rev-vdW-DF2 run on surface reaction MoF6* + H* ⟶ MoF5* + HF* over Si-terminated Mo3Si(110) with 14.8 nm⁻² of preadsorbed H, A = 1.35 nm² (remark: the layer rearranges into a higher form than its reference, and a lower one may exist) finished: d(Mo–F) at the transition state for the bond being cleaved = 2.23 Å, r(F···H) of the newly forming bond in the transition structure = 1.25 Å, modulus of the imaginary harmonic frequency of the transition structure on a rigid slab = 1116 cm⁻¹, net Bader charge on the adsorbate in the activated complex = -1.12 e, ZPE correction to E_a,fwd = -0.11 eV